DFT results

Task: estimate the DFT (PBEsol) result for CrPt2 (Immm) (remark: not the ground state; doubtful).
Answer: aggregate shear-wave velocity V_S 2.926 km s⁻¹ and Debye temperature Θ_D from the average sound velocity 405.3 K

Task: estimate the PET-OMAD-S+D3(BJ) (machine-learned potential) result for MgBeSnPbP4 (Aem2).
Answer: aggregate shear-wave velocity V_S 2.453 km s⁻¹ and Debye temperature Θ_D from the average sound velocity 292.3 K

Q: What does MACE-MPA-0 (machine-learned potential) give for AgZn2GaS4 (Aem2)?
A: The aggregate shear-wave velocity V_S is 2.385 km s⁻¹ and the Debye temperature Θ_D from the average sound velocity is 287.6 K.

Task: estimate the DFT (r2SCAN) result for Al4GaN5 (I-4).
Answer: aggregate shear-wave velocity V_S 5.746 km s⁻¹ and Debye temperature Θ_D from the average sound velocity 864.0 K